With SCAN, we obtain for trigonal ordered GaP₀.₅As₀.₂₅Sb₀.₂₅ [P3m1] (in the Al₄P₂AsSb lattice) a computed band gap of 0.00 eV. Calculations on Zn2SnSeS3 [Cm] with PET-OMat-S (machine-learned potential) yield an energy of formation of -0.58 eV/atom.